When a nearest-neighbor C_{Si}–B_{Si} pair in zinc-blende SiC (3C, q = +1, Cs symmetry) is calculated with RPBE at r2SCAN's lattice (remark: the structure may be metastable in r2SCAN), the shortest C–C bond length at the defect is 1.521 Å and the ⟨d(B–C)⟩ over 3 C neighbors of the defect B is 1.633 Å.